{"formula": "KNiW2O8", "sg": "P-3m1", "xc": "PBE+U", "calculated gap between filled and empty bands at the mesh's k-points, which can be wider than the band gap (0 if under 0.1 eV) [eV]": 0.00}
{"formula": "FeCrF5", "sg": "P-1", "xc": "r²SCAN", "calculated gap between filled and empty bands at the mesh's k-points, which can be wider than the band gap (0 if under 0.1 eV) [eV]": 0.61}
{"formula": "Na4Cr5O12", "sg": "P-3", "xc": "PBE+U", "calculated gap between filled and empty bands at the mesh's k-points, which can be wider than the band gap (0 if under 0.1 eV) [eV]": 0.00}
{"formula": "Fe3Al2B", "sg": "P4_332", "xc": "GGA-PBE", "calculated gap between filled and empty bands at the mesh's k-points, which can be wider than the band gap (0 if under 0.1 eV) [eV]": 0.00}
{"formula": "Tb2Fe17C3", "sg": "R-3m", "xc": "GGA-PBE", "remark": "4f levels left out", "calculated gap between filled and empty bands at the mesh's k-points, which can be wider than the band gap (0 if under 0.1 eV) [eV]": 0.00}
{"formula": "Ca2InCoO5", "sg": "Cc", "xc": "PBE+U", "calculated gap between filled and empty bands at the mesh's k-points, which can be wider than the band gap (0 if under 0.1 eV) [eV]": 1.11}
{"formula": "NaSbMn2O6", "sg": "P4mm", "xc": "r²SCAN", "calculated gap between filled and empty bands at the mesh's k-points, which can be wider than the band gap (0 if under 0.1 eV) [eV]": 0.00}
{"formula": "KLaMnO3", "sg": "C2/m", "xc": "PBE+U", "calculated gap between filled and empty bands at the mesh's k-points, which can be wider than the band gap (0 if under 0.1 eV) [eV]": 0.85}
{"formula": "NiV2P2O10", "sg": "P2_1/c", "xc": "r²SCAN", "calculated gap between filled and empty bands at the mesh's k-points, which can be wider than the band gap (0 if under 0.1 eV) [eV]": 0.73}
{"formula": "BaSrCr2O6", "sg": "P63/mmc", "xc": "PBE+U", "calculated gap between filled and empty bands at the mesh's k-points, which can be wider than the band gap (0 if under 0.1 eV) [eV]": 0.28}
{"formula": "Tm2Co7B3", "sg": "P6/mmm", "xc": "GGA-PBE", "remark": "4f levels left out", "calculated gap between filled and empty bands at the mesh's k-points, which can be wider than the band gap (0 if under 0.1 eV) [eV]": 0.00}
{"formula": "Ba3ScVO6", "sg": "C2/c", "xc": "PBE+U", "calculated gap between filled and empty bands at the mesh's k-points, which can be wider than the band gap (0 if under 0.1 eV) [eV]": 1.71}
{"formula": "Tm2Pr3Ni2Cd4", "sg": "Pbam", "xc": "GGA-PBE", "remark": "4f levels left out", "calculated gap between filled and empty bands at the mesh's k-points, which can be wider than the band gap (0 if under 0.1 eV) [eV]": 0.00}
{"formula": "V3Mn9O16", "sg": "C2", "xc": "PBE+U", "calculated gap between filled and empty bands at the mesh's k-points, which can be wider than the band gap (0 if under 0.1 eV) [eV]": 0.00}
{"formula": "Sr5Fe2Cr3O14", "sg": "P-3m1", "xc": "r²SCAN", "calculated gap between filled and empty bands at the mesh's k-points, which can be wider than the band gap (0 if under 0.1 eV) [eV]": 0.00}
{"formula": "Sc3Co13B2", "sg": "P6/mmm", "xc": "GGA-PBE", "calculated gap between filled and empty bands at the mesh's k-points, which can be wider than the band gap (0 if under 0.1 eV) [eV]": 0.00}